Q: What does PBEsol on HSE06 bands + spin-orbit coupling give for 2H-WSe2 (P63/mmc) (remark: doubtful)?
A: The direction-averaged μ_e at 300 K is 202.9 cm² V⁻¹ s⁻¹, the μ_e,ab (300 K) is 200.4 cm² V⁻¹ s⁻¹ and the electron mobility along the c axis at 300 K is 207.8 cm² V⁻¹ s⁻¹.
Experiment gives it an electron mobility of 100 cm²/(V s) and an electron mobility of 100 cm²/(V s) (layered dichalcogenide, in the basal plane, approximate).

Task: estimate the PBEsol on HSE06 bands + spin-orbit coupling result for Rb2Mg2PSb (P4mm).
Answer: direction-averaged μ_e at 300 K 225.3 cm² V⁻¹ s⁻¹, μ_e,ab (300 K) 230.3 cm² V⁻¹ s⁻¹, electron mobility along the c axis at 300 K 215.3 cm² V⁻¹ s⁻¹, isotropically averaged hole mobility (T = 300 K) 35.45 cm² V⁻¹ s⁻¹, basal-plane hole mobility at 300 K 49.95 cm² V⁻¹ s⁻¹ and 300 K hole mobility along the crystallographic c axis 6.440 cm² V⁻¹ s⁻¹

Task: estimate the PBEsol on HSE06 bands + spin-orbit coupling result for trigonal AlGaN₃Sc (P3m1).
Answer: direction-averaged μ_e at 300 K 222.7 cm² V⁻¹ s⁻¹, μ_e,ab (300 K) 228.1 cm² V⁻¹ s⁻¹, electron mobility along the c axis at 300 K 211.8 cm² V⁻¹ s⁻¹, average electron mobility in the strained plane at 300 K 228.1 cm² V⁻¹ s⁻¹, out-of-plane electron mobility at 300 K under in-plane strain 211.8 cm² V⁻¹ s⁻¹ and isotropically averaged hole mobility (T = 300 K) 104.4 cm² V⁻¹ s⁻¹

Q: What does PBEsol on HSE06 bands + spin-orbit coupling give for hexagonal CGaOSc (P6₃mc)?
A: The direction-averaged μ_e at 300 K is 64.58 cm² V⁻¹ s⁻¹, the μ_e,ab (300 K) is 77.47 cm² V⁻¹ s⁻¹, the electron mobility along the c axis at 300 K is 38.79 cm² V⁻¹ s⁻¹, the isotropically averaged hole mobility (T = 300 K) is 116.7 cm² V⁻¹ s⁻¹, the basal-plane hole mobility at 300 K is 149.3 cm² V⁻¹ s⁻¹ and the 300 K hole mobility along the crystallographic c axis is 51.39 cm² V⁻¹ s⁻¹.

Q: What does PBEsol on HSE06 bands + spin-orbit coupling give for trigonal MgSe₂Sn (P3̄m1)?
A: The direction-averaged μ_e at 300 K is 79.44 cm² V⁻¹ s⁻¹, the μ_e,ab (300 K) is 53.73 cm² V⁻¹ s⁻¹, the electron mobility along the c axis at 300 K is 130.8 cm² V⁻¹ s⁻¹, the isotropically averaged hole mobility (T = 300 K) is 114.8 cm² V⁻¹ s⁻¹, the basal-plane hole mobility at 300 K is 69.14 cm² V⁻¹ s⁻¹ and the 300 K hole mobility along the crystallographic c axis is 206.2 cm² V⁻¹ s⁻¹.

Task: estimate the PBEsol on HSE06 bands + spin-orbit coupling result for trigonal AlN₃Sc₂ (P3̄m1) ((0001) biaxial strain, ε = -0.5%).
Answer: direction-averaged μ_e at 300 K 699.0 cm² V⁻¹ s⁻¹, average electron mobility in the strained plane at 300 K 707.9 cm² V⁻¹ s⁻¹, out-of-plane electron mobility at 300 K under in-plane strain 681.1 cm² V⁻¹ s⁻¹, isotropically averaged hole mobility (T = 300 K) 452.5 cm² V⁻¹ s⁻¹, in-plane averaged hole mobility μ_h (strained plane, T = 300 K) 296.4 cm² V⁻¹ s⁻¹ and μ_p normal to the strained plane at 300 K 764.7 cm² V⁻¹ s⁻¹

Task: estimate the PBEsol on HSE06 bands + spin-orbit coupling result for α-SSn ((100) biaxial strain, ε = +2%).
Answer: direction-averaged μ_e at 300 K 164.9 cm² V⁻¹ s⁻¹, average electron mobility in the strained plane at 300 K 181.0 cm² V⁻¹ s⁻¹, out-of-plane electron mobility at 300 K under in-plane strain 132.7 cm² V⁻¹ s⁻¹, isotropically averaged hole mobility (T = 300 K) 13.83 cm² V⁻¹ s⁻¹, in-plane averaged hole mobility μ_h (strained plane, T = 300 K) 17.48 cm² V⁻¹ s⁻¹ and μ_p normal to the strained plane at 300 K 6.542 cm² V⁻¹ s⁻¹
Experiment gives SSn (Pnma) an electron mobility of 92 cm²/(V s) (single crystal, 1.7e+18 carriers per cm³, 298 K, n-type, S-deficient SnS1-x (Sn:S about 1:0.96)) and a hole mobility of 90 cm²/(V s) (single crystal, 1e+18 carriers per cm³, 300 K, p-type).

Q: What does PBEsol on HSE06 bands + spin-orbit coupling give for rhombohedral S₂Sb₂Te (R3̄m) ((0001) biaxial strain, ε = -0.75%)?
A: The direction-averaged μ_e at 300 K is 139.2 cm² V⁻¹ s⁻¹, the average electron mobility in the strained plane at 300 K is 190.2 cm² V⁻¹ s⁻¹, the out-of-plane electron mobility at 300 K under in-plane strain is 37.22 cm² V⁻¹ s⁻¹, the isotropically averaged hole mobility (T = 300 K) is 26.62 cm² V⁻¹ s⁻¹, the in-plane averaged hole mobility μ_h (strained plane, T = 300 K) is 26.10 cm² V⁻¹ s⁻¹ and the μ_p normal to the strained plane at 300 K is 27.68 cm² V⁻¹ s⁻¹.

Task: estimate the PBEsol on HSE06 bands + spin-orbit coupling result for trigonal AlPSi (P3m1) (ε_[0001] = -4.5%, uniaxial).
Answer: direction-averaged μ_e at 300 K 456.8 cm² V⁻¹ s⁻¹, electron mobility μ_e in the loading direction at T = 300 K 231.3 cm² V⁻¹ s⁻¹, average μ_e perpendicular to the stress direction at T = 300 K 569.5 cm² V⁻¹ s⁻¹ and hole mobility parallel to the applied stress at 300 K 1210 cm² V⁻¹ s⁻¹

Q: What does PBEsol on HSE06 bands + spin-orbit coupling give for MgZnSe2 (I-42d)?
A: The direction-averaged μ_e at 300 K is 430.8 cm² V⁻¹ s⁻¹, the μ_e,ab (300 K) is 432.4 cm² V⁻¹ s⁻¹, the electron mobility along the c axis at 300 K is 427.7 cm² V⁻¹ s⁻¹, the isotropically averaged hole mobility (T = 300 K) is 32.29 cm² V⁻¹ s⁻¹, the basal-plane hole mobility at 300 K is 31.97 cm² V⁻¹ s⁻¹ and the 300 K hole mobility along the crystallographic c axis is 32.94 cm² V⁻¹ s⁻¹.

Task: estimate the PBEsol on HSE06 bands + spin-orbit coupling result for zinc-blende GaSb (F4̄3m) ([110], [001] shear strain component = +2.25%).
Answer: direction-averaged μ_e at 300 K 32990 cm² V⁻¹ s⁻¹ and isotropically averaged hole mobility (T = 300 K) 2235 cm² V⁻¹ s⁻¹
In experiments on unstrained GaSb (cubic, F-43m), the electron mobility is 5000 cm²/(V s) (300 K). In experiments on unstrained GaSb (zincblende, F-43m), the hole mobility is 1000 cm²/(V s) (300 K).

Q: What does PBEsol on HSE06 bands + spin-orbit coupling give for trigonal ordered Mg₀.₅Zn₀.₅O (P3m1) (ε_[0001] = +4.5%, uniaxial)?
A: The direction-averaged μ_e at 300 K is 221.3 cm² V⁻¹ s⁻¹, the electron mobility μ_e in the loading direction at T = 300 K is 207.4 cm² V⁻¹ s⁻¹ and the average μ_e perpendicular to the stress direction at T = 300 K is 228.3 cm² V⁻¹ s⁻¹.

Q: What does PBEsol on HSE06 bands + spin-orbit coupling give for rhombohedral AlBP₂ (R3m) ([11̄00], [0001] shear strain component = +1.2%) (remark: doubtful)?
A: The direction-averaged μ_e at 300 K is 666.5 cm² V⁻¹ s⁻¹ and the isotropically averaged hole mobility (T = 300 K) is 305.8 cm² V⁻¹ s⁻¹.

Q: What does PBEsol on HSE06 bands + spin-orbit coupling give for InAl3N3P (Pm) (-0.75% biaxial strain in the (001) plane)?
A: The direction-averaged μ_e at 300 K is 689.8 cm² V⁻¹ s⁻¹, the average electron mobility in the strained plane at 300 K is 694.0 cm² V⁻¹ s⁻¹, the out-of-plane electron mobility at 300 K under in-plane strain is 681.3 cm² V⁻¹ s⁻¹, the isotropically averaged hole mobility (T = 300 K) is 78.39 cm² V⁻¹ s⁻¹, the in-plane averaged hole mobility μ_h (strained plane, T = 300 K) is 111.0 cm² V⁻¹ s⁻¹ and the μ_p normal to the strained plane at 300 K is 13.09 cm² V⁻¹ s⁻¹.

Q: What does PBEsol on HSE06 bands + spin-orbit coupling give for zinc-blende SZn (F4̄3m)?
A: The direction-averaged μ_e at 300 K is 438.2 cm² V⁻¹ s⁻¹, the average electron mobility in the strained plane at 300 K is 438.2 cm² V⁻¹ s⁻¹, the out-of-plane electron mobility at 300 K under in-plane strain is 438.2 cm² V⁻¹ s⁻¹, the isotropically averaged hole mobility (T = 300 K) is 44.20 cm² V⁻¹ s⁻¹, the in-plane averaged hole mobility μ_h (strained plane, T = 300 K) is 44.20 cm² V⁻¹ s⁻¹ and the μ_p normal to the strained plane at 300 K is 44.20 cm² V⁻¹ s⁻¹.
As measured, it has an electron mobility of 180 cm²/(V s) (sphalerite, 298 K) and a hole mobility of 0.001 m²/(V s) (cubic, 298 K).

Task: estimate the PBEsol on HSE06 bands + spin-orbit coupling result for AlBNP (P3m1) (+1.5% biaxial strain in the (0001) plane).
Answer: direction-averaged μ_e at 300 K 802.2 cm² V⁻¹ s⁻¹, average electron mobility in the strained plane at 300 K 740.3 cm² V⁻¹ s⁻¹, out-of-plane electron mobility at 300 K under in-plane strain 925.9 cm² V⁻¹ s⁻¹, isotropically averaged hole mobility (T = 300 K) 171.8 cm² V⁻¹ s⁻¹, in-plane averaged hole mobility μ_h (strained plane, T = 300 K) 233.8 cm² V⁻¹ s⁻¹ and μ_p normal to the strained plane at 300 K 47.80 cm² V⁻¹ s⁻¹

Q: What does PBEsol on HSE06 bands + spin-orbit coupling give for trigonal AlGa₂P₃ (P3m1) ((0001) biaxial strain, ε = +2%)?
A: The direction-averaged μ_e at 300 K is 252.7 cm² V⁻¹ s⁻¹, the average electron mobility in the strained plane at 300 K is 302.9 cm² V⁻¹ s⁻¹, the out-of-plane electron mobility at 300 K under in-plane strain is 152.2 cm² V⁻¹ s⁻¹, the isotropically averaged hole mobility (T = 300 K) is 324.1 cm² V⁻¹ s⁻¹, the in-plane averaged hole mobility μ_h (strained plane, T = 300 K) is 131.3 cm² V⁻¹ s⁻¹ and the μ_p normal to the strained plane at 300 K is 709.7 cm² V⁻¹ s⁻¹.

Q: What does PBEsol on HSE06 bands + spin-orbit coupling give for cubic AlN (Fm3̄m) ((001) biaxial strain, ε = -0.5%)?
A: The direction-averaged μ_e at 300 K is 794.4 cm² V⁻¹ s⁻¹, the average electron mobility in the strained plane at 300 K is 754.3 cm² V⁻¹ s⁻¹, the out-of-plane electron mobility at 300 K under in-plane strain is 874.6 cm² V⁻¹ s⁻¹, the isotropically averaged hole mobility (T = 300 K) is 104.4 cm² V⁻¹ s⁻¹, the in-plane averaged hole mobility μ_h (strained plane, T = 300 K) is 101.4 cm² V⁻¹ s⁻¹ and the μ_p normal to the strained plane at 300 K is 110.3 cm² V⁻¹ s⁻¹.
Experiment gives unstrained AlN (P63mc) an electron mobility of 426 cm²/(V s). Experiment gives unstrained AlN (wurtzite, P63mc) a hole mobility of 14 cm²/(V s) (300 K, intrinsic).

Q: What does PBEsol on HSE06 bands + spin-orbit coupling give for rhombohedral CdSeTeZn (R3m) ((101̄0) biaxial strain, ε = -0.8%)?
A: The direction-averaged μ_e at 300 K is 858.5 cm² V⁻¹ s⁻¹, the average electron mobility in the strained plane at 300 K is 858.1 cm² V⁻¹ s⁻¹, the out-of-plane electron mobility at 300 K under in-plane strain is 859.2 cm² V⁻¹ s⁻¹, the isotropically averaged hole mobility (T = 300 K) is 129.5 cm² V⁻¹ s⁻¹, the in-plane averaged hole mobility μ_h (strained plane, T = 300 K) is 123.0 cm² V⁻¹ s⁻¹ and the μ_p normal to the strained plane at 300 K is 142.6 cm² V⁻¹ s⁻¹.

Task: estimate the PBEsol on HSE06 bands + spin-orbit coupling result for trigonal CHf₂N₄ (P3̄m1) (ε_[0001] = -1%, uniaxial).
Answer: direction-averaged μ_e at 300 K 21.50 cm² V⁻¹ s⁻¹, electron mobility μ_e in the loading direction at T = 300 K 7.234 cm² V⁻¹ s⁻¹ and average μ_e perpendicular to the stress direction at T = 300 K 28.63 cm² V⁻¹ s⁻¹

Q: What does PBEsol on HSE06 bands + spin-orbit coupling give for 3R-MoTe2 (R3m) (at 1.5 GPa) (remark: doubtful)?
A: The direction-averaged μ_e at 300 K is 141.8 cm² V⁻¹ s⁻¹, the μ_e,ab (300 K) is 124.6 cm² V⁻¹ s⁻¹, the electron mobility along the c axis at 300 K is 176.3 cm² V⁻¹ s⁻¹ and the 300 K hole mobility along the crystallographic c axis is 28.65 cm² V⁻¹ s⁻¹.

Task: estimate the PBEsol on HSE06 bands + spin-orbit coupling result for rhombohedral AuCa₂N (R3̄m).
Answer: direction-averaged μ_e at 300 K 586.4 cm² V⁻¹ s⁻¹, μ_e,ab (300 K) 746.7 cm² V⁻¹ s⁻¹ and electron mobility along the c axis at 300 K 265.8 cm² V⁻¹ s⁻¹

Q: What does PBEsol on HSE06 bands + spin-orbit coupling give for YN (P63/mmc)?
A: The direction-averaged μ_e at 300 K is 155.0 cm² V⁻¹ s⁻¹, the μ_e,ab (300 K) is 118.8 cm² V⁻¹ s⁻¹, the electron mobility along the c axis at 300 K is 227.4 cm² V⁻¹ s⁻¹, the isotropically averaged hole mobility (T = 300 K) is 134.3 cm² V⁻¹ s⁻¹, the basal-plane hole mobility at 300 K is 75.85 cm² V⁻¹ s⁻¹ and the 300 K hole mobility along the crystallographic c axis is 251.1 cm² V⁻¹ s⁻¹.
As measured, YN (Fm-3m) has an electron mobility of 10.4 cm²/(V s) (film, 7.7e+19 carriers per cm³, 298 K, Hall mobility).

Q: What does PBEsol on HSE06 bands + spin-orbit coupling give for rhombohedral ordered Si₀.₅Ge₀.₅ (R3̄m) ((0001) biaxial strain, ε = -0.75%)?
A: The direction-averaged μ_e at 300 K is 1141 cm² V⁻¹ s⁻¹, the average electron mobility in the strained plane at 300 K is 1098 cm² V⁻¹ s⁻¹ and the out-of-plane electron mobility at 300 K under in-plane strain is 1228 cm² V⁻¹ s⁻¹.